Task: estimate the r²SCAN+SOC result for V8Sn (space group I4/mmm).
Answer: density of states within about 0.2 eV of the Fermi energy 1.129 states/eV per atom

Q: What does r²SCAN+SOC give for the (110) surface of VPt3Zn2 (space group P4/mmm) (7.8 Å film)?
A: The γ_surf is 2.13 J m-2.